Calculated properties

Mg3ZnSe4 (P-43m) / r²SCAN+rVV10 and r²SCAN / C11: 69.3 GPa / C12: 47.2 GPa / C44: 27.8 GPa
Ag$_3$S$_2$SbSe$_2$ (C2, No. 5) / r²SCAN+rVV10 and r²SCAN / C46: -0.4 GPa
Sr4BiSbO (I4mm) / r²SCAN+rVV10 and r²SCAN / C11: 91.2 GPa / C12: 22.6 GPa / C13: 23.5 GPa / C33: 59.9 GPa / C44: 25.7 GPa / C66: 36.1 GPa
C3H9Cl3GaOP (Cc) / r²SCAN+rVV10 and r²SCAN / C46: 1.6 GPa
CdMgSeTe (Cc, No. 9) / r²SCAN+rVV10 and r²SCAN / C11: 69.2 GPa / C12: 27.9 GPa / C13: 40.5 GPa / C22: 69.0 GPa / C23: 40.5 GPa / C33: 57.4 GPa
wurtz-kesterite copper zinc silicon sulfide / r2SCAN / C11: 176 GPa / C12: 51.3 GPa / C13: 49.1 GPa / C22: 139 GPa / C23: 64.7 GPa / C33: 133 GPa
magnesium cadmium selenide Mg$_2$CdSe$_3$ (Cc, No. 9) / r²SCAN+rVV10 and r²SCAN / C46: -7.1 GPa
K$_2$Mn$_2$O$_{15}$Si$_4$Zn$_4$ (Imm2, No. 44) / r²SCAN+U and HSE06 / C44: 20.5 GPa / C55: 47.3 GPa / C66: 32.1 GPa